DFT results

Crystal & Space group & Case & Method & Remark & Result \\
\hline
platinum & Fm-3m & N(i) migration & PBEsol + harmonic transition-state theory on rescaled r2SCAN geometries and vibrations & the same calculation in r2SCAN missed its lab check on diffusivities; run without spin, though r2SCAN would give the crystal moments & log10 diffusivity (m²/s, T = 100 °C) -29.8; log10 diffusivity (m²/s, T = 400 °C) -19.3; log10 diffusivity (m²/s, T = 800 °C) -14.4; apparent activation energy of the diffusion coefficient at 400 °C 1.76 eV; log₁₀[D₀/(m² s⁻¹)] at 400 °C -6.2 \\
Aurivillius-phase strontium bismuth tantalum oxide & Cmc21 & point defect Sn(Bi) & r2SCAN with HSE06 band edges & this method missed its lab check & most positive thermodynamically stable charge state 1 e; minimum stable charge state -1 e \\
Mo(110) (clean surface) & - & diethylzinc adsorbed on a full inhibitor layer of aniline (bound by aniline → C6H6N* + ½ H2; 2.6 per nm²), less one molecule per cell,, A = 1.54 nm², P = 10 Pa & transition-state theory on optB88-vdW//r2SCAN+rVV10 & not checked against measurements; with estimated vibrations & common logarithm of the fraction of sites occupied by the intact molecule at equilibrium at 250 °C, disregarding reactions 0.0 \\
polar orthorhombic (Pca21) HfO2 with Al on 6.25% of the cation sites, Ti on 3.12% of the cation sites and compensating vacancies on 1.56% of the O sites & - & stress-free, one quasi-random Hf29Al2TiO63 cell, single domain, axis 1 the long one and 3 along the polarization as counted from fluorite & DFT (LDA) & not checked against measurements & elastic stiffness C44 76 GPa; elastic stiffness C55 73 GPa; elastic stiffness C66 111 GPa \\